## zinc-blende InSb (space group F-43m), (110) surface, 11.4 Å film
DFT (LDA) results
conduction band minimum below the vacuum level: 4.19 eV
expt.: electron affinity 4.59 eV (single crystal, (110) face, photoelectric threshold minus gap)

## Sn2TiS6 (space group C2/m, monoclinic), 2D form, 2-layer stack
PBE+D3(BJ) results
conduction band minimum below the vacuum level: 5.87 eV

## Ga3TeS2, 2D form
DFT-HSE06 results
conduction band minimum below the vacuum level: 3.67 eV

## In2SbBi(11-20) surface (space group R3m, rhombohedral), thickness t = 4.8 Å
DFT-PBE results
conduction band minimum below the vacuum level: 3.72 eV

## wurtzite indium mononitride(10-10) surface (space group P63mc, hexagonal), thickness t = 9.3 Å
RPBE results
conduction band minimum below the vacuum level: 4.41 eV
expt.: InN (P63mc): electron affinity 5.8 eV (approximate value)

## zinc-blende SiGe (space group F-43m), (110) surface, 5.9 Å film, hydrogen-capped
PW91 results
conduction band minimum below the vacuum level: 3.23 eV

## BiCdS2Br(100) surface (space group C2/m, monoclinic), thickness t = 13.2 Å
DFT-PBE results
conduction band minimum below the vacuum level: 4.29 eV

## ordered GaTe0.5Se0.5 (space group R3m, rhombohedral), 2D form, 2-layer stack
PBE0@PBE results
remark: doubtful
conduction band minimum below the vacuum level: 3.28 eV

## ScAlO3 (scandium orthoaluminate) (space group C2/m, monoclinic), (100) surface plane, thickness t = 12.3 Å
DFT-PBEsol results
conduction band minimum below the vacuum level: 2.28 eV

## MgGaAlO4(11-20) surface (space group R3m, rhombohedral), thickness t = 4.8 Å
DFT-PBE results
conduction band minimum below the vacuum level: 3.75 eV

## GeSb2Te4 (GST-124) (space group R3m, rhombohedral), 2D form, number of layers: 1
DFT-HSE06 results
remark: doubtful
conduction band minimum below the vacuum level: 4.99 eV

## Al2NP(11-20) surface (space group P3m1, trigonal), thickness t = 3.5 Å
DFT-HSE06 results
conduction band minimum below the vacuum level: 2.78 eV

## TiO2 (titanium(IV) oxide) (space group Pnma, orthorhombic), (001) surface plane, thickness t = 9.1 Å
DFT-HSE06 results
conduction band minimum below the vacuum level: 3.70 eV
expt.: TiO2 (phase not stated): electron affinity 3.9 eV

## tetradymite-type Sb2SeTe2, 2D form, 2-layer stack
DFT (LDA) results
conduction band minimum below the vacuum level: 4.63 eV

## ordered Ge0.5Si0.5O2(001) surface (space group P-421m, tetragonal), thickness t = 5.6 Å
HSE06@PBE results
conduction band minimum below the vacuum level: 4.57 eV

## ordered Hf0.5Zr0.5SSe (space group Cm, monoclinic), 2D form, 2-layer stack
DFT (LDA) results
remark: doubtful
conduction band minimum below the vacuum level: 5.51 eV